Compound  Symmetry  System  Method  Remark  Engineering strain corresponding to the ideal tensile strength [%]
W5Si3  I4/mcm  W5Si3-type structure, in tension along [110], other stresses relaxed  GGA-PBEsol  not checked against measurements; in r2SCAN an instability sets in before the peak  15
titanium disilicide  Cmcm  C49 phase (a < c < b setting), uniaxial tensile stress along [010], all other stress components relaxed  RPBE  not checked against measurements  23.6